Simulation summary

crystal	space group	theory	calculated direct band gap [eV]	orientationally averaged effective hole mass (harmonic average) [m_e]	isotropic shear modulus μ (Hill approximation) [GPa]	E_VRH [GPa]	stiffness matrix element C11 [GPa]	stiffness matrix element C12 [GPa]
TiSi₃C₄	#160	hybrid DFT (HSE06)	2.367	0.674	98.95	257.2	439.9	113.7